First-principles data

transition-state theory on rev-vdW-DF2//r2SCAN+rVV10 run on bare Ru(0001), tricarbonyl(trimethylenemethane)ruthenium adsorbed on a full inhibitor layer of 1,2-ethanedithiol (bound by ethanedithiol → C2H5S2* + ½ H2; 3.2 per nm²), less one molecule per cell,, 1.57 nm² cell (remark: not checked against measurements; the inhibitors move aside, over an unknown barrier; with estimated vibrations) finished: Arrhenius activation energy of molecular desorption (250 °C) = 2.56 eV, log10 of the rate constant of molecular desorption in s⁻¹ (150 °C) = -12.3, log10 of the rate constant of molecular desorption in s⁻¹ (250 °C) = -6.4, log10 of the rate constant of molecular desorption in s⁻¹ (350 °C) = -2.5
transition-state theory on r2SCAN+rVV10 run on amorphous SiO2 surface bearing 4.1 OH groups per nm², Mo(CO)6 adsorbed on a full inhibitor layer of octylphosphonic acid (bound by OctPO3H2 + OH* → PC8H18O3* + H2O; 4.1 per nm²), less one molecule per cell,, 1.45 nm² cell (remark: not checked against measurements; one patch of a glass that a learned potential made; the reference layer relaxed to a lower form; the slab has a lower form; with estimated vibrations) finished: Arrhenius activation energy of molecular desorption (250 °C) = 0.37 eV, log10 of the prefactor of molecular desorption in s⁻¹ (250 °C) = 16.4, log10 of the rate constant of molecular desorption in s⁻¹ (150 °C) = 12.0, log10 of the rate constant of molecular desorption in s⁻¹ (250 °C) = 12.9
transition-state theory on optB88-vdW//r2SCAN+rVV10 run on clean W(110), Mo(CO)6 adsorbed on a full inhibitor layer of trimethoxy(phenyl)silane (bound by SiPh(OMe)3 → SiC9H13O3* + ½ H2; 1.3 per nm²), less one molecule per cell,, 1.48 nm² cell (remark: not checked against measurements; the adsorbed molecule has taken so much charge that it has all but reacted; with estimated vibrations) finished: Arrhenius activation energy of molecular desorption (250 °C) = 4.34 eV, log10 of the rate constant of molecular desorption in s⁻¹ (150 °C) = -32.2, log10 of the rate constant of molecular desorption in s⁻¹ (250 °C) = -22.3, log10 of the rate constant of molecular desorption in s⁻¹ (350 °C) = -15.6
transition-state theory on HSE06-D3(BJ)//r2SCAN+rVV10 run on chlorinated monoclinic HfO2(-111), with 2.3 terminal Cl and 6.9 bridging Cl per nm², (cyclopentadienyl)tris(dimethylamido)hafnium adsorbed, 1.31 nm² cell (remark: not checked against measurements; includes the strain of a crowded layer) finished: Arrhenius activation energy of molecular desorption (250 °C) = 0.82 eV, log10 of the rate constant of molecular desorption in s⁻¹ (150 °C) = 9.2, log10 of the rate constant of molecular desorption in s⁻¹ (250 °C) = 11.0, log10 of the rate constant of molecular desorption in s⁻¹ (350 °C) = 12.3
transition-state theory on r2SCAN+rVV10 run on bare TiN(100), tris(methylcyclopentadienyl)yttrium adsorbed on a full inhibitor layer of aniline (bound by aniline → C6H6N* + ½ H2; 4.5 per nm²), less one molecule per cell,, 1.78 nm² cell (remark: not checked against measurements; with estimated vibrations) finished: Arrhenius activation energy of molecular desorption (250 °C) = 0.69 eV, log10 of the prefactor of molecular desorption in s⁻¹ (250 °C) = 18.2, log10 of the rate constant of molecular desorption in s⁻¹ (150 °C) = 9.9, log10 of the rate constant of molecular desorption in s⁻¹ (250 °C) = 11.5, log10 of the rate constant of molecular desorption in s⁻¹ (350 °C) = 12.6